First-principles data

When a neutral Si vacancy (site 2 of 5) in GeSi5N8 (Pm) (28-atom cell, from the pure elements) is calculated with DFT (PBE) (remark: doubtful: the run may have ended in a false, metastable or unconverged electronic or spin state), the formation energy is 11.29 eV.